AlN, aluminum-site vanadium, charge -1, spin 3/2, about C1 symmetry, nucleus: Al with 4 N at 1.84 to 1.91 Å, 3.14 Å from the atom with the most spin by r2SCAN on HSE06 geometries (remark: the isotropic part lacks core polarization) → ²⁷Al Fermi contact coupling A_iso 6.25 MHz, ²⁷Al anisotropic hyperfine constant b (A∥ = a + 2b) 0.47 MHz